Computed values

Task: estimate the TPSS result for a Nb(V) center in CaVB4 in P6/mmm (1-in-4 replacement).
Answer: electronic density of states near the Fermi level (within about 0.4 eV) 0.321 states/eV per atom

Q: What does r2SCAN meta-GGA give for RaF2 in Fm-3m?
A: The VRH shear modulus G is 22.15 GPa, the Young's modulus E in the Hill approximation is 58.65 GPa, the C11 is 82.43 GPa, the C12 is 41.92 GPa, the C44 is 23.52 GPa and the VRH Poisson's ratio is 0.324.

Task: estimate the GGA-PBEsol result for a neutral Sc vacancy (site 3 of 6) in YSc6GaN8 in Pmm2 (32-atom cell, from the pure elements) (remark: doubtful).
Answer: E_form 9.16 eV

Task: estimate the vdW-DF2 result for Ti3Te2 in I4/mmm.
Answer: E_f -0.41 eV per atom

Q: What does GGA-PBEsol give for the (11-20) surface of SrLaPt2As2 in P-3m1 (6.4 Å film)?
A: The specific surface energy is 1.21 J/m^2.

Q: What does r2SCAN meta-GGA give for La substituting for Th in Th2Al2C3 in Pnnm (1 in 8)?
A: The substitution energy E_sub is 0.92 eV.

Task: estimate the r2SCAN+rVV10 result for a neutral Te vacancy (site 2 of 2) in NbWSe3Te in P3m1 (48-atom cell).
Answer: mean radial displacement of the defect's first coordination shell (positive outward) -0.224 Å and maximum atomic displacement in the host lattice 0.269 Å

Task: estimate the r2SCAN-L result for a Cd(Sn) center in ZrIrSn in P-62c (1-in-12 replacement).
Answer: electronic density of states near the Fermi level (within about 0.4 eV) 0.410 states/eV per atom